Simulation summary

ordered Cd0.4Zn0.6O (space group C2, no. 5) | r²SCAN | formation energy: -1.43 eV per atom
barium diazenide (space group P42/mnm, no. 136) | r²SCAN | formation energy: -0.62 eV per atom [lab value: BaN2 (C2/c): formation enthalpy = -41 kcal/mol (298 K)]
Zr2As2Te (space group P4/nmm, no. 129) | r2SCAN+rVV10 | formation energy: -1.10 eV per atom
La2PNSe4 (space group P21/c) | r²SCAN | formation energy: -1.46 eV per atom
MoMnSb2 (space group Pmc21, no. 26) | r2SCAN+rVV10 | formation energy: -0.02 eV per atom
SiTeS (space group Cc, no. 9) | r2SCAN+rVV10 | formation energy: -0.37 eV per atom
Sr4TaP (space group P-3m1, no. 164) | r²SCAN | formation energy: -0.46 eV per atom
Mn3Ni14Be8Si3 (space group P4/nmm, no. 129) | r²SCAN | formation energy: -0.45 eV per atom
Ba2Ge (space group Pnma, no. 62) | r²SCAN | formation energy: -0.60 eV per atom
2H-BaMnO3 (space group P63/mmc) | r2SCAN+U | formation energy: -2.54 eV per atom
CoGeMoSe6 (space group P1, no. 1) | r2SCAN+rVV10 | formation energy: -0.42 eV per atom
TbTiTaN4 (space group Pbca, no. 61) | r²SCAN | formation energy: -1.65 eV per atom
CoTiW2S6 (space group P-6m2, no. 187) | r2SCAN+rVV10 | formation energy: -0.98 eV per atom
Li2FeF4 (space group Pbam, no. 55) | r2SCAN+U | formation energy: -2.88 eV per atom
GaRhWO6 (space group P42nm, no. 102) | r2SCANh | formation energy: -1.85 eV per atom
MnFe4N5 (space group R3m) | r²SCAN | formation energy: -0.20 eV per atom
HgNbSe3 (space group C2) | r2SCAN+rVV10 | formation energy: -0.63 eV per atom
VNi3P3 (space group P21/m) | r2SCAN+rVV10 | formation energy: -0.59 eV per atom
Sr3Y2P4 (space group R3) | r²SCAN | formation energy: -1.40 eV per atom
Lu2TiO5 (space group C2/m, no. 12), spin polarisation off | r²SCAN | formation energy: -3.70 eV per atom
Ba2SrAl2N4 (space group Pnna, no. 52) | r²SCAN | formation energy: -1.14 eV per atom
Mg3Co9Si16O39(CN)F9 (space group P1, no. 1) | r2SCAN+U | formation energy: -2.70 eV per atom
ScSb3Te6 (space group P21/m) | r2SCAN+rVV10 | formation energy: -0.45 eV per atom
MoCo (space group P21/m, no. 11) | r²SCAN | formation energy: 0.14 eV per atom
BaCa2O3 (space group C2/m) | r²SCAN | formation energy: -2.99 eV per atom
PdHf2O6 (space group P321) | r²SCAN | formation energy: -2.64 eV per atom
CuCoIn2Se5 (space group P1, no. 1) | r2SCAN+rVV10 | formation energy: -0.48 eV per atom
Pb2TiO6 (space group Pbcn, no. 60) | r2SCAN+rVV10 | formation energy: -1.79 eV per atom
CuMn3O4 (space group C2/m, no. 12) | r2SCAN+U | formation energy: -1.71 eV per atom
NaBaAs (space group P63/mmc) | HSEsol | formation energy: -0.95 eV per atom
Be15Al4O21 (space group P31m, no. 157) | HSE | formation energy: -2.82 eV per atom
Cu2C (space group R-3m, no. 166) | r²SCAN | formation energy: 0.17 eV per atom